Computed values

hydroxylated (101) face of α-cristobalite SiO$_2$ with 4.9 OH nm⁻² present as single silanols, band of the antisymmetric Hf-O stretch of OH bonded to Hf (one mode per cell) at the reacting site before the step Hf-O-H* + SiH3(NiPr2) → Hf-O-SiH3* + HNiPr2 (earlier: HfCl4 binds at O-H and loses Cl as HCl, then H2O replaces the grafted group's Cl with OH, releasing HCl (three times)), cell area 1.6 nm²; PBEsol; mean length of the stretching bonds 2.038 Å
β-Si$_3$N$_4$(0001) with 6.0 NH$_2$/nm² and 6.0 NH/nm², band of the Si-N stretch of NH2 bonded to Si (mixed with the motion of the slab's own bonds; one mode per cell) at the reacting site before the step N-H* + Si(nPr)Cl3 → N-Si(nPr)Cl2* + HCl, cell area 1.5 nm²; r2SCAN+rVV10; mean length of the stretching bonds 1.728 Å; Cartesian force constant between the bond's two atoms (along the bond) 20.2 eV/Å²; share of the named motion in the band 63 %
Si(110) with adsorbed H covering the rest of the surface, band of the Si-H stretch of SiH bonded to Ge (one mode per cell) at the reacting site after the step SiH3* → SiH* + H2(g) (at two bonded surface atoms (Ge-SiH3 and Ge-H)), cell area 1.3 nm²; rev-vdW-DF2 (remark: the product may have lower forms); mean length of the stretching bonds 1.539 Å
AlN(10$\bar{1}$0) with 1 ML NH$_2$ atop surface Al and 1 ML H atop surface N (one per site), band of the antisymmetric Al-N stretch of NH bonded to three Al (mixed with the skeletal bend at NH bonded to three Al; one mode per cell) at the reacting site after the step N-H* + Hf(NEtMe)4 → N-Hf(NEtMe)3* + HNEtMe, cell area 0.9 nm²; r2SCAN+rVV10 (remark: the product may have lower forms); mean length of the stretching bonds 1.885 Å
hydroxyl-terminated monoclinic HfO$_2$($\bar{1}$11) with 2.3 terminal and 2.3 bridged OH per nm², band of the O-H stretch of OH bonded to Hf (one mode per cell) at the reacting site after the step (O)2HfCl2* + H2O → (O)2HfCl(OH)* + HCl (earlier: HfCl4 binds at O-H and loses Cl as HCl, then the grafted group loses Cl as HCl to another O-H), cell area 1.3 nm²; PBEsol (remark: the product may have lower forms); mean length of the stretching bonds 0.972 Å
Ge(100)-(2×1), with one H on each dimer atom, band of the symmetric Si-C stretch of CH3 bonded to Si (one mode per cell) at the reacting site after the step Ge-H* + SiMe3(NMe2) → Ge-SiMe3* + HNMe2, 1.3 nm² cell; rev-vdW-DF2 (remark: the product may have lower forms); mean length of the stretching bonds 1.882 Å
hydroxylated α-Al2O3(0001), with 15.3 bridging OH per nm², band of the C-H stretch of CH bonded to two C (the lower in wavenumber of 2 such; 2 modes per cell) at the reacting site after the step O-H* + Hf(MeCp)2Me(OMe) → O-Hf(MeCp)2(OMe)* + CH4, 1.4 nm² cell; r2SCAN+rVV10 (remark: the product may have lower forms); mean length of the stretching bonds 1.084 Å; Cartesian force constant between the bond's two atoms (along the bond) 32.3 eV/Å²